Simulation summary

## InGaF6 (P-31c), neutral In vacancy, 48-atom cell, from the pure elements
HSE results
remark: doubtful: it includes the strain energy of another functional's geometry
energy of formation: 14.52 eV

## CsRbTeF6 (P3), neutral lithium interstitial defect, 27-atom cell
r2SCAN+D4 results
calculated widest gap in the density of states around EF: 2.462 eV
calculated occupied-unoccupied gap: 1.154 eV

## 2H-gallium(II) sulfide, iron at the gallium position, 1 in 16
HSE results
remark: doubtful
calculated widest gap in the density of states around EF: 0.933 eV
observed: undoped GaS (P63/mmc): band gap = 2.5 eV

## Al3BN2P2(11-20) (P3m1), 8.2 Å film
PET-MAD-S 1.6 (machine-learned potential) results
surface formation energy: 0.71 J m-2

## HfZn3Al3 (R-3m)
r²SCAN results
elastic tensor component C33: 154.5 GPa
elastic tensor component C44: 41.16 GPa
Poisson's ratio (Hill): 0.241
longitudinal wave speed cL in a polycrystal: 5.184 km/s
speed of sound (shear waves, polycrystal): 3.028 km/s
Debye temperature from elastic constants: 382.4 K

## InGa6P5As2 (R3m), neutral gallium monovacancy (site 1 of 6), 42-atom cell
GGA-PBEsol results
remark: doubtful
net magnetic moment of the simulation cell (spin only): 0.250 Bohr magnetons
largest atomic spin magnetic moment: 0.047 Bohr magnetons

## YSb4Te7 (P-3m1), Sn substituting for Sb (3-fold site), 1 in 12
r2SCAN+D3(BJ) results
energy of substitution: -1.14 eV

## Nb2IrAl3 (P63/mmc)
SCAN results
electronic DOS in a window of about ±0.4 eV centered on the Fermi energy: 0.505 states/eV per atom

## Ca2CuN2 (I4/mmm), neutral copper self-interstitial, 25-atom cell, from the pure elements
GGA-PBEsol results
energy of formation: 1.66 eV

## CrPdP, film with its surfaces parallel to the (10-10) planes, about 11 Å thick, with Mo for the outermost Cr
GGA-PBEsol results
workfunction: 4.45 eV

## Nb3Mo13 (Amm2), manganese at the molybdenum position (site 6 of 7), 1 in 26
r²SCAN results
electronic DOS in a window of about ±0.4 eV centered on the Fermi energy: 0.549 states/eV per atom

## 4H-silver(10-11) (P63/mmc), 4.2 Å film
r²SCAN results
average nearest-neighbor distance: 2.831 Å
film thickness (nucleus to nucleus): 2.570 Å
minimum distance between any two atoms: 2.822 Å

## H2MnOCl2 (Pnma), (100) surface, 13.3 Å film
GGA-PBEsol results
magnetization M: 0.83 Bohr magnetons per atom

## Zr2Ti2C3(010) (C2/m), 6.5 Å film
r²SCAN results
surface formation energy: 3.07 J m-2

## NiSn2 (I4/mcm)
r²SCAN results
electronic DOS in a window of about ±0.4 eV centered on the Fermi energy: 0.427 states/eV per atom

## InGaN2 (Pm), zinc at the gallium position (site 2 of 3), 1 in 6
r²SCAN results
remark: doubtful
net magnetic moment of the simulation cell (spin only): 0.211 Bohr magnetons
largest atomic spin magnetic moment: 0.054 Bohr magnetons